Computed values

Crystal; Method; Remark; Shortest bond from adsorbate Ru to surface Al [Å]; Shortest bond from adsorbate Ru to surface Ru [Å]; Shortest bond from adsorbate P to surface Ru [Å]; Shortest bond from adsorbate H to surface Ru [Å]; Ru-F bond length within the adsorbate [Å]; Longest F-P bond length within the adsorbate [Å]
RuH2(PF3) adsorbate on the Al/Ru-terminated RuAl(110) facet; rev-vdW-DF2; "a ligand is bound by another atom than usual; some starts fell apart, so it may be short-lived"; 2.43; 2.51; 2.16; 1.79; 2.33; 1.69